DFT results

We ran r2SCAN on FeCo2Pt6 (No. 69) and found that its Fe atomic magnetic moment μ(Fe) is 3.42 μ_B and its Co atomic magnetic moment μ(Co) is 2.19 μ_B.

When K3Sc3NpS8 (No. 166) is calculated with r²SCAN+rVV10, the energy above hull (E_hull) is 23 meV/atom, the E_coh per atom is 4.99 eV/atom, the density is 3.35 g/cm^3 and the energy of formation including the spin-orbit interaction is -2.009 eV/atom.